Computed values

| crystal | space group | system | theory | remark | result |
|---|---|---|---|---|---|
| cubic Rh | Fm-3m | tensile loading in the [210] direction, uniaxial stress state | DFT-r2SCAN | - | distance between the Rh-Rh neighbours that the load stretches most (at 10% tensile strain) 2.934 Å; distance between the Rh-Rh neighbours that the load stretches most (at 11.2% tensile strain) 2.972 Å; distance between the Rh-Rh neighbours that the load stretches most (at 12.5% tensile strain) 3.011 Å |
| amorphous InGaZnO₄ | - | O atom (bonded to 1 In, 2 Ga and 1 Zn at 1.85 to 2.40 Å), no defects, quench #8 | HSE06 on r2SCAN geometries | such values missed their lab check; a learned potential made the glass | quadrupole coupling C_Q of ¹⁷O 3.28 MHz |
| acid dissociation [Cu(CH₂N₅)(H₂O)] ⇌ [Cu(CH₂N₅)(OH)]⁻ + H⁺ in water | - | ligand, in any protonation state: 5-aminotetrazolate | DLPNO-CCSD(T)/CBS//B3LYP-D4 plus ωB97M-V/SMD solvation with no outer waters and a literature proton hydration energy | the same calculation in ωB97M-V/SMD missed its lab check; the method's mean absolute error on like measurements is 4.4 log units | pKa at 25 °C 8.0 |
| Cu2O(100) with 5.6 bridging OH per nm² (a model of copper's native oxide) | - | (dimethylamino)trimethylsilane adsorbed, 1.43 nm² cell, gas at 10 Pa | transition-state theory on optB88-vdW//r2SCAN+rVV10 | not checked against measurements | log10 of the equilibrium fractional coverage by the intact molecule, ignoring reactions (250 °C) -4.3 |
| wurtzite GaN with Ca on 8.33% of the cation sites and Zr on 8.33% of the cation sites | - | (0001) film at -2% biaxial strain, one quasi-random Ga40Ca4Zr4N48 cell, single domain | DFT-PBEsol | not checked against measurements | piezoelectric constant e33 0.73 C/m²; piezoelectric constant e31 -0.60 C/m²; piezoelectric constant e15 -0.44 C/m²; piezoelectric constant e31,f of a clamped film -0.86 C/m² |
| O dangling bond (backed by one Si) near the interface of SiO2 on Si(001) | - | 3.8 Å into the amorphous SiO2 from interface 1, total charge 0, reaction: O-H → bare O + H on a nearby anion | DFT-r2SCAN | one path at one site in one model; a route with other bond changes is lower; only H's modes are counted; not checked against measurements | zero-point correction to the forward barrier (with hydrogen) -0.101 eV; zero-point correction to the forward barrier (with deuterium) -0.071 eV; zero-point correction to the reverse barrier (with hydrogen) -0.120 eV; zero-point correction to the reverse barrier (with deuterium) -0.085 eV; zero-point correction to the reaction energy (with hydrogen) 0.020 eV; zero-point correction to the reaction energy (with deuterium) 0.014 eV |
| TiCl₄(ads) → TiCl₃(ads) + Cl(ads) on Al-terminated Al₃Ti(110) | - | - | rev-vdW-DF2 | - | Ti-Cl distance in the transition state (breaking bond) 4.12 Å; magnitude of the transition state's imaginary frequency (rigid slab) 36 cm-1; net Bader charge on the adsorbate in the transition state -1.86 e; zero-point correction to the forward barrier -0.02 eV |
| gaseous ZrCl4(thf) | - | thf: tetrahydrofuran | PBE0-D3(BJ) | - | shortest Zr-Cl distance (centre to ligand) 2.351 Å; longest Zr-Cl distance (centre to ligand) 2.363 Å; Zr-O distance (centre to ligand) 2.312 Å; intrinsic atomic orbital charge on the central Zr 1.29 e; Bader charge on the central Zr 2.44 e |
| bare Cu(111) | - | C atom (bonded to 2 H, C and Si) of intact adsorbed Si(nPr)(OMe)3, coverage 0.67 per nm² | r2SCAN ΔSCF on r2SCAN+rVV10 geometries | its lab check passed, but had no case like this; the hole is probably overscreened in this small cell | core-level C 1s binding energy (from the Fermi level, calibrated to one measured line) 284.98 eV |
| Zn-site-doped ZnO (P63mc, [Ti]/([Ti]+[Zn]) = 6.25%, N_Ti = 2.6×10²¹ cm⁻³) | - | neutral dopants in a periodic supercell, undoped r2SCAN lattice parameters, without SOC | LAK on r2SCAN geometries | not checked against measurements; dopant states pin the Fermi level, so the carrier count is an estimate | dopant scattering potential for electrons (rms matrix element times cell volume, between states 0.60 Å⁻¹ apart and 1.05 eV from the band edge) 20 eV Å³ |
| the reaction CCHCHCHCHCC* + O* → CCCHCHCHCC* + OH* on Mo(110) | - | - | RPBE//rev-vdW-DF2 | not checked against measurements | reaction energy (each species adsorbed separately) 0.94 eV |
| gas-phase reaction Ti(N(CH3)2)2Cl2 → Ti(CH3NCH2)(N(CH3)2)Cl2 + H | - | - | a collision-limit estimate on ωB97M-V//PBE0-D3(BJ) with Lindemann falloff | not checked against measurements; unsure, as CCSD(T) disagrees | log10 of an upper bound on the rate constant in s⁻¹ (300 °C, in 100 Pa of N2) -12.0 |